Calculations on the band of the symmetric Si-C stretch of CH3 bonded to Si (mixed with the symmetric Si-O stretch of O bonded to two Si; one mode per cell) at the reacting site before the step O-SiMe3* + ZrCl4 → O-ZrCl3* + SiMe3Cl (earlier: SiMe3(NMe2) binds at O-H and loses NMe2 as HNMe2) on α-cristobalite SiO₂(101) with a single-silanol density of 4.9 nm⁻² (cell covering 1.6 square nanometres) with r2SCAN+rVV10 (remark: such values missed their lab check in r2SCAN+rVV10; less sure, as it couples to atoms that were held) yield a harmonic wavenumber of 600 cm-1 and a harmonic wavenumber with D in place of H of 545 cm-1.